Formula  System  Functional  Remark  ΔE of reaction with adsorbates at infinite separation [eV]
reaction Ni(tmeda)Cl2* → NiCl2* + tmeda* on Si-terminated NiSi2(111)  tmeda: tetramethylethylenediamine  RPBE//rev-vdW-DF2  this method puts whole depositions too far uphill; may be bound too weakly, as this method favours another spin  -0.48